Calculated properties

Formula & Case & Functional & Remark & Bader effective charge of the Al being attacked [e] & net Bader charge on the departing O [e] & net Bader charge on the reacting molecule's attacking H [e] & Partial charge (Bader) on the transferred H [e] \\
\hline
glassy Al$_{2}$O$_{3}$ & reaction Al-O + H2 → Al-H + H-O of one molecule with one Al-O bond, at one 1.83 Å bond picked as typical, with the attacked Al bonded to 5 O, and the leaving O to 3 Al at angles of 98° and 107° to the bond, in the product & r2SCAN+rVV10 & a learned potential made the glass; other bonds change too & 2.48 & -1.49 & -0.78 & 0.63 \\